First-principles data

optPBE-vdW gives tetragonal GdPdSn₂ in P4/nmm, tetragonal a DOS near E_F (about ±0.2 eV) of 0.622 states/eV per atom, a spin polarization near the Fermi level of -17.68 % and a maximum spin magnetic moment on a single atom of 6.787 μB.